laitakarite (Bi4Se3) in R-3m | rSCAN | calculated energy gap 0.00 eV
Co4PtCu in P-6 | HSEsol | calculated energy gap 0.00 eV
L12 TaCo₃ in Pm3̄m, no. 221, +2.25% [001]/[110] shear strain | MS0 | calculated energy gap 0.00 eV
AlMo5 in Cmmm, +1.5% biaxial strain in the (010) plane | TM | calculated energy gap 0.00 eV
Na2HfF6 in P-31m | HSE06 | calculated energy gap 9.71 eV
tetragonal ordered InAs₀.₈₇₅Sb₀.₁₂₅ in I4̄2m, no. 121 | HSE06 | calculated energy gap 0.28 eV
tetragonal Na₂SiMoN₄ in I4̄, no. 82, in the Na₂GeMoN₄ lattice | PBEsol+DMFT | calculated energy gap 2.88 eV
monoclinic K₂Au₂ZrTe₄ in C2, no. 5 | LDA | calculated energy gap 0.24 eV
C4H12Br4FeAs in F-43m, at 1 GPa | HSE06+D3 | calculated energy gap 3.06 eV
trigonal ScAgSe₂ in P3̄m1, no. 164, (101̄0)-plane biaxial strain: +2.25%, cell clamped out of plane | HSE12 | calculated energy gap 1.98 eV
rhombohedral Mn₄SnSe₈ in R3̄m, no. 166, alternating spin-up and spin-down (101̄0) planes | r2SCAN | calculated energy gap 0.00 eV
L10 VRh, +2.25% [110]/[001] shear strain | HISS | calculated energy gap 0.00 eV
L12 Pt₃Ag in Pm3̄m, no. 221 | HSE06 | calculated energy gap 0.00 eV
monoclinic C₂₆H₁₂Br₄GaS₁₄ in P2₁/m, no. 11, biaxially strained by -1.6% in the (001) plane | SOGGA | calculated energy gap 0.00 eV
orthorhombic CdBe₃S₃Se in Pmm2, no. 25 | r2SCAN | calculated energy gap 3.07 eV
monoclinic ordered Y₂S₀.₅Se₂.₅ in C2/m, no. 12, in the Sc₄SSe₅ lattice | PBEsol | calculated energy gap 0.00 eV
tetragonal Ga₂Al₂NAs₃ in P4̄m2, no. 115, biaxially strained by +1.5% in the (001) plane | PBEsol | calculated energy gap 0.49 eV
tetragonal LiAgAl₂Se₄ in I4̄, no. 82, in the LiAgGa₂Se₄ lattice | HISS | calculated energy gap 3.64 eV
monoclinic Li₂CuPS₄ in Pc, no. 7, in the Li₂CuSbS₄ lattice | LC-ωPBE | calculated energy gap 8.50 eV
HfWO5 in Pm, +1% biaxial strain in the (001) plane | HSE06@PBE | calculated energy gap 3.21 eV
tetragonal CaOsPtSi₂ in I4̄m2, no. 119 | HSE06 | calculated energy gap 0.00 eV
trigonal Sr₂SnTe₃ in P3̄m1, no. 164, in the Ca₂SnTe₃ lattice | GW (G0W0 from r2SCAN) | calculated energy gap 2.02 eV
trigonal PbGeS₃ in P3̄1m, no. 162 | rev-vdW-DF2 | calculated energy gap 0.00 eV; vs experiment: PbGeS3 (monoclinic, P21/c): band gap = 2.4 eV
tetragonal MgTe (magnesium telluride) in P4₂/mnm, no. 136, +0.5% [100] uniaxial strain | RS-DDH (remark: doubtful: the k-points may have missed a band edge, or a crossing of bands) | calculated energy gap 3.58 eV; vs experiment: unstrained MgTe (phase not stated): band gap = 3.6 eV
cubic CsNa₂Bi in Fm3̄m, no. 225 | r2SCAN0 | calculated energy gap 1.59 eV
monoclinic Nb₂Ti₃Si₄ in P2₁/c, no. 14 | HSE06 | calculated energy gap 0.00 eV
tetragonal Fe₂AlS₂ in I4/mmm, no. 139, in the Fe₂TlS₂ lattice | HSE06 | calculated energy gap 0.00 eV
rhombohedral COTe in R3m, no. 160 | GW (G0W0 from HSE06) | calculated energy gap 6.13 eV
rhombohedral Sc₄Ni₃In in R3̄m, no. 166, in the Sc₄Pd₃In lattice | HSE06 | calculated energy gap 0.00 eV
monoclinic NbSn₃S₂Se₆ in P2/m, no. 10 | r2SCAN+rVV10 | calculated energy gap 0.00 eV
tetragonal MnPd₃Ni₄ in I4/mmm, no. 139 | HISS | calculated energy gap 0.00 eV
CuBC4N4 in P-43m, +2% biaxial strain in the (110) plane, other dimensions held | r2SCAN | calculated energy gap 3.33 eV